Calculated properties

Within LDA, the neutral point defect V_Sn in InSnPBr (space group R3m) (28 atoms per supercell) is found to have a near-Fermi-level density of states (DOS, window half-width ≈ 0.4 eV) of 0.353 states/eV per atom. TiVO4 (space group Pc) was studied in r2SCAN, where its near-Fermi-level density of states (DOS, window half-width ≈ 0.4 eV) equals 0.254 states/eV per atom, its spin polarization ratio near the Fermi energy equals 99.67 % and its largest on-site spin moment equals 0.809 μ_B. Within r2SCAN, the neutral point defect S_Se (next to 3 Mo) in MoVS2Se2 (space group P3m1) (24 atoms per supercell) is found to have a near-Fermi-level density of states (DOS, window half-width ≈ 0.4 eV) of 0.149 states/eV per atom, a spin polarization ratio near the Fermi energy of -35.18 %, a net spin magnetic moment per cell of 3.527 μ_B and a largest on-site spin moment of 0.962 μ_B. Within LAK, TaNbCP (space group P-6m2) is found to have a near-Fermi-level density of states (DOS, window half-width ≈ 0.4 eV) of 0.423 states/eV per atom. A neutral Al vacancy (10-fold site) in PtCuAl4 (space group R-3m) (24-atom cell) was studied in r2SCAN, where its near-Fermi-level density of states (DOS, window half-width ≈ 0.4 eV) equals 0.336 states/eV per atom. A neutral Se-on-Pd antisite in PdSe (space group P-3m1) (36-atom cell) was studied in optB88-vdW, where its near-Fermi-level density of states (DOS, window half-width ≈ 0.4 eV) equals 0.551 states/eV per atom. Al substituting for C in Ge5C (space group I-4m2) (1 in 5) was studied in PBEsol, where its near-Fermi-level density of states (DOS, window half-width ≈ 0.4 eV) equals 0.153 states/eV per atom. Within PBE+D3(BJ), TiSnSe4 (space group P-3m1) is found to have a near-Fermi-level density of states (DOS, window half-width ≈ 0.4 eV) of 0.284 states/eV per atom. Within PBE+D3(BJ), As substituting for S (site 3 of 3) in NbSn2S6 (space group P-3m1) (1 in 24) is found to have a near-Fermi-level density of states (DOS, window half-width ≈ 0.4 eV) of 0.216 states/eV per atom. Within LDA, Al3B5As8 (space group Cm) is found to have a near-Fermi-level density of states (DOS, window half-width ≈ 0.4 eV) of 0.125 states/eV per atom. A neutral V-on-W antisite in WVS4 (space group P-6m2) (24-atom cell) was studied in r2SCAN, where its near-Fermi-level density of states (DOS, window half-width ≈ 0.4 eV) equals 0.269 states/eV per atom, its spin polarization ratio near the Fermi energy equals -25.87 %, its net spin magnetic moment per cell equals 3.913 μ_B and its largest on-site spin moment equals 0.879 μ_B. Within AM05, Fe2Co3MnNi2 (space group Pmmm) is found to have a near-Fermi-level density of states (DOS, window half-width ≈ 0.4 eV) of 1.172 states/eV per atom, a spin polarization ratio near the Fermi energy of -12.52 % and a largest on-site spin moment of 2.874 μ_B. Within PBE, HfTi2NbN4 (space group P3m1) is found to have a near-Fermi-level density of states (DOS, window half-width ≈ 0.4 eV) of 0.397 states/eV per atom. Within r2SCAN, PtNi3Al4 (space group P4/mmm) is found to have a near-Fermi-level density of states (DOS, window half-width ≈ 0.4 eV) of 0.413 states/eV per atom. Within PBE+D3(BJ), TaWSe4 (space group P-6m2) (at a (0001) biaxial strain of +0.5%) is found to have a near-Fermi-level density of states (DOS, window half-width ≈ 0.4 eV) of 0.366 states/eV per atom. The neutral point defect V_Al (site 3 of 3) in MgAl2 (space group Cmmm) (36 atoms per supercell) was studied in r²SCAN+rVV10, where its near-Fermi-level density of states (DOS, window half-width ≈ 0.4 eV) equals 0.395 states/eV per atom. Within PBEsol, Fe3CoNi4 (space group Pm) is found to have a near-Fermi-level density of states (DOS, window half-width ≈ 0.4 eV) of 1.057 states/eV per atom, a spin polarization ratio near the Fermi energy of -42.19 %, a largest on-site spin moment of 2.495 μ_B and a ΔH_mix relative to Fe3Co5 (Amm2) and Fe3Ni5 (Amm2) of -7.973 meV per atom. Within PBEsol, ordered NiGa0.25Al0.75 (space group P4/mmm) is found to have a near-Fermi-level density of states (DOS, window half-width ≈ 0.4 eV) of 0.425 states/eV per atom. Ag3Cd3Sn2 (space group Pmm2) was studied in PBE+D3, where its near-Fermi-level density of states (DOS, window half-width ≈ 0.4 eV) equals 0.320 states/eV per atom. RuWO5 (space group Pmma) was studied in RPBE, where its near-Fermi-level density of states (DOS, window half-width ≈ 0.4 eV) equals 0.199 states/eV per atom. Zr8C3N5 (space group P1) was studied in PBEsol, where its near-Fermi-level density of states (DOS, window half-width ≈ 0.4 eV) equals 0.269 states/eV per atom. The point defect Hf_Nb (3-fold site) in Nb4AlC3 MAX phase (x_Hf = 4.17%) was studied in PBE, where its near-Fermi-level density of states (DOS, window half-width ≈ 0.4 eV) equals 0.274 states/eV per atom. ZrCu2Cd (space group Fm-3m) was studied in PBE, where its near-Fermi-level density of states (DOS, window half-width ≈ 0.4 eV) equals 0.398 states/eV per atom. GeSb2Se2Te2 (space group R-3m) was studied in PBEsol (remark: doubtful: the average over energy may be far from the value at the Fermi level itself, and can even change the other way), where its near-Fermi-level density of states (DOS, window half-width ≈ 0.4 eV) equals 0.320 states/eV per atom.